DFT results

| Formula | Symmetry | Method | Remark | Result |
|---|---|---|---|---|
| Lu2Mn3Ir | P63/mmc | r2SCAN | - | largest atom-resolved magnetic moment 3.49 Bohr magnetons; saturation magnetization 0.00 T; magnitude of the spin polarisation of the Fermi-level density of states 0.0 %; ferromagnetic stabilization energy relative to the lowest competing magnetic order -211 meV per magnetic atom |
| MnNa2F4 | Pbam | r²SCAN+U | the magnetic order is undecided | largest atom-resolved magnetic moment 4.22 Bohr magnetons; saturation magnetization 0.00 T; ferromagnetic stabilization energy relative to the lowest competing magnetic order 0.0 meV per magnetic atom |
| CdHgHo | Immm | r2SCAN | 4f moments left out; the magnetic order is undecided | largest atom-resolved magnetic moment 0.08 Bohr magnetons; saturation magnetization 0.02 T; magnitude of the spin polarisation of the Fermi-level density of states 14 %; ferromagnetic stabilization energy relative to the lowest competing magnetic order 1 meV per magnetic atom |
| TcAg2F6 | P4_2/mnm | r2SCAN | the magnetic order is undecided | largest atom-resolved magnetic moment 1.73 Bohr magnetons; saturation magnetization 0.24 T; ferromagnetic stabilization energy relative to the lowest competing magnetic order 0.0 meV per magnetic atom |
| ordered TlTiBr0.5Cl2.5 | C2 | r²SCAN+U+rVV10 | - | largest atom-resolved magnetic moment 1.48 Bohr magnetons; saturation magnetization 0.00 T; ferromagnetic stabilization energy relative to the lowest competing magnetic order -116 meV per magnetic atom |
| MnThSe3 | Cmcm | r2SCAN | - | largest atom-resolved magnetic moment 4.32 Bohr magnetons; saturation magnetization 0.00 T; ferromagnetic stabilization energy relative to the lowest competing magnetic order -28 meV per magnetic atom |
| Os3CoTi8 | P4/mmm | r2SCAN | the magnetic order is undecided | largest atom-resolved magnetic moment 1.31 Bohr magnetons; saturation magnetization 0.00 T; magnitude of the spin polarisation of the Fermi-level density of states 0.0 %; ferromagnetic stabilization energy relative to the lowest competing magnetic order 0.0 meV per magnetic atom |
| CrGe3Te2 | R-3m | r²SCAN+rVV10 | the magnetic order is undecided | largest atom-resolved magnetic moment 3.15 Bohr magnetons; saturation magnetization 0.23 T; magnitude of the spin polarisation of the Fermi-level density of states 54 %; ferromagnetic stabilization energy relative to the lowest competing magnetic order 0.3 meV per magnetic atom |
| Co3Li7O10 | P-1 | r²SCAN+U | - | largest atom-resolved magnetic moment 1.50 Bohr magnetons; saturation magnetization 0.00 T; ferromagnetic stabilization energy relative to the lowest competing magnetic order -2 meV per magnetic atom |
| Fe3MnN4 | P3m1 | r2SCAN | - | largest atom-resolved magnetic moment 3.19 Bohr magnetons; saturation magnetization 0.00 T; magnitude of the spin polarisation of the Fermi-level density of states 0.0 % |
| Gd2Ru3Os2Ga9 | I4mm | r2SCAN | - | largest atom-resolved magnetic moment 7.06 Bohr magnetons; saturation magnetization 0.00 T; magnitude of the spin polarisation of the Fermi-level density of states 0.0 %; ferromagnetic stabilization energy relative to the lowest competing magnetic order -10 meV per magnetic atom |
| Fe3Cu5S6Cl2 | P6_3mc | r2SCAN | - | largest atom-resolved magnetic moment 3.35 Bohr magnetons; saturation magnetization 0.00 T; ferromagnetic stabilization energy relative to the lowest competing magnetic order -407 meV per magnetic atom |
| Ir4FeMn | P4/mmm | r2SCAN | - | largest atom-resolved magnetic moment 3.36 Bohr magnetons; saturation magnetization 0.00 T; magnitude of the spin polarisation of the Fermi-level density of states 0.0 %; ferromagnetic stabilization energy relative to the lowest competing magnetic order -167 meV per magnetic atom |
| Co2Fe2CaB4 | P-4 | r2SCAN | - | largest atom-resolved magnetic moment 1.56 Bohr magnetons; saturation magnetization 0.00 T; magnitude of the spin polarisation of the Fermi-level density of states 0.0 %; ferromagnetic stabilization energy relative to the lowest competing magnetic order -16 meV per magnetic atom |
| Mn3Ni4Be2Tl | I4/mmm | r²SCAN+rVV10 | - | largest atom-resolved magnetic moment 3.73 Bohr magnetons; saturation magnetization 0.00 T; magnitude of the spin polarisation of the Fermi-level density of states 0.0 %; ferromagnetic stabilization energy relative to the lowest competing magnetic order -157.3 meV per magnetic atom |
| CuMnAsS | Cmcm | r2SCAN | - | largest atom-resolved magnetic moment 3.75 Bohr magnetons; saturation magnetization 0.00 T; magnitude of the spin polarisation of the Fermi-level density of states 0.0 %; ferromagnetic stabilization energy relative to the lowest competing magnetic order -285.9 meV per magnetic atom |